gaseous propene, C atom (bonded to 2 H and C), isolated, in vacuum | RPBE ΔSCF on r²SCAN+rVV10 geometries | core-level C 1s binding energy (from the vacuum level, calibrated to one measured line): 290.17 eV | core-level C 1s binding-energy shift (relative to C bonded to 4 H in gaseous CH4): -0.67 eV
Al$_{2}$Hf$_{6}$Pt (P$\bar{6}$2m), DFT-r2SCAN optimised crystal structure | LAK | mean Fermi velocity: 4.72 ×10⁵ m/s
substitutional B at the Zr site 1.1 Å below the Si-terminated ZrSi$_{2}$(021) surface, axes c < a < b, B relaxes off the site | r²SCAN+rVV10 on rescaled rev-vdW-DF2 geometries (remark: the same calculation in rev-vdW-DF2 missed its lab check on pure metals; metastable, as a structure with a displaced host atom lies over 1 eV lower; reference state: a host atom moved far off its site; reference state: metastable, as the impurity lies lower away from the site) | segregation energy (from the like site 4.6 Å deep, negative if this site is favored): -0.97 eV
tetragonal P42/nmc phase of ZrO$_{2}$ with Sn on 3.12% of the cation sublattice and charge-uncompensated vacancies on 1.56% of the O sublattice, 0 GPa, Zr$_{31}$SnO$_{63}$ quasirandom supercell, single configuration | r²SCAN+rVV10 (remark: not checked against measurements) | shortest edge of the pseudocubic cell: 5.084 Å | middle edge of the pseudocubic cell: 5.084 Å | longest edge of the pseudocubic cell: 5.207 Å
the reaction Ir(CH2CHCHCH2)* + O* → Ir(CH2CHCCH2)* + OH* on Ir(211) | r²SCAN+rVV10//rev-vdW-DF2 (remark: this method puts whole depositions too far uphill) | reaction energy (each species adsorbed separately): 0.34 eV
bare Ge(100) slab with p(2×2) buckled dimer rows, etch step (*Ge)2(*GeCl)GeCl → the surface without it + GeCl2(g) (GeCl2 leaving, with its neighbour's Cl; once the site has reacted with 1 Cl2), 1.28 nm² supercell | HSE06-D3(BJ)//r²SCAN+rVV10 (remark: r2SCAN+rVV10 missed its lab check on barriers; a higher saddle may lie on the way; for the first to leave a perfect terrace; it's only for a move to another site; other bonds change too; the saddle covers only part of the step; the saddle may be that of another motion) | activation barrier: 2.58 eV | reverse barrier (from an intermediate): 0.70 eV | overall barrier (largest rise from any state to a later one, desorption included): 4.03 eV
substitutional Ta on the Ru site at the Σ3 (112)[1$\bar{1}$0] symmetric tilt grain boundary of CsCl-type RuAl, most open Ru substitutional site, solute coverage 1/0.87 nm⁻² | DFT (r2SCAN) (remark: not checked against measurements; the host has moments that may be an artifact) | segregation energy from a substitutional site in bulk RuAl (negative if bound): 0.21 eV
monoclinic P21/c HfO$_{2}$ with 6.25% Sc substitution on the cation sublattice and, on the O sublattice, 1.56% charge-compensating plus 1.56% uncompensated vacancies, 0 GPa, Hf$_{30}$Sc$_{2}$O$_{62}$ quasirandom supercell, single configuration | r²SCAN+rVV10 (remark: not checked against measurements) | mean static permittivity (at fixed strain): 17.2 | mean optical permittivity: 4.73 | lowest principal static permittivity (at fixed strain): 14.4 | middle principal static permittivity (at fixed strain): 17.9 | highest principal static permittivity (at fixed strain): 19.3